Simulation summary

Crystal  Symmetry  Functional  Result
MnFe3Ga  P21/m  r2SCAN  highest magnetic moment on any atom 3.38 μB; Js 2.05 T; modulus of the electron spin polarization P(EF) 28 %; energy of the lowest non-ferromagnetic order relative to the ferromagnetic state 71 meV per magnetic atom
ordered Hg0.75Zn0.25Te  I-42m  r2SCAN+rVV10  compression modulus 45 GPa
ilmenite-type zinc metatitanate  R-3  the RPA on the bulk modulus (on r2SCAN's orbitals)  B0 (RPA) 184 GPa
Ti6Ga2C  P-3m1  r2SCAN  ΔHf -0.5 eV per atom